DFT results

[r2SCAN] strontium metatantalate, (010)-cut slab, with a thickness of about 8 Å, orientation given in the ordered crystal's own axes: EA = 2.40 eV
[vdW-DF2] ordered InTe0.25Se0.375S0.375, neutral tellurium vacancy (site 2 of 2) in a sheet, supercell size: 32 atoms (remark: doubtful): EA = 4.99 eV
[HSE06] potassium calcium bromide (R-3), (10-11) slab, thickness t = 12.5 Å: EA = 1.73 eV
[r2SCAN] KClF6 (R-3), (11-20) slab, thickness t = 3.7 Å: EA = 5.37 eV
[r2SCAN] BaZnP (C2/m), (110) slab, thickness t = 11.7 Å: EA = 2.29 eV
[LDA] GaAlS3 (Cmc21), sheet, 2 layers: EA = 4.15 eV
[HSE06] Sr2ZrSnO6 (P21/c), (010) slab, thickness t = 11.5 Å: EA = 2.58 eV
[HSE06] copper germanium sulfide (Imm2), (010) slab, thickness t = 11.0 Å: EA = 4.54 eV
[HSE06] Cd2ZnSeTe2 (I-4m2), (100) surface, 8.8 Å film: EA = 3.68 eV
[PBEsol] ordered Mg0.5Hg0.5S (Pna21), (100) slab, thickness t = 10.6 Å: EA = 4.42 eV
[r2SCAN+D3(BJ)-ATM] Al3B5N5P3 (Cm), 2D slab, 1-layer slab (remark: doubtful): EA = 3.88 eV
[LDA] scandium(III) sulfide (Fddd), (001) slab, thickness t = 16.4 Å: EA = 4.59 eV
[r2SCAN+rVV10] K5AuCl4 (C2/m), (010) slab, thickness t = 4.4 Å: EA = 1.10 eV
[BEEF-vdW] InGa3Al2P6 (C2), (100) slab, thickness t = 17.6 Å: EA = 4.42 eV
[r2SCAN+D3(BJ)-ATM] Sr2OTe (Cmcm), (110) slab, thickness t = 8.1 Å: EA = 1.77 eV
[PBEsol] ordered In0.8Al0.2As0.6Sb0.4 (R3m), (11-20) slab, thickness t = 6.5 Å: EA = 4.62 eV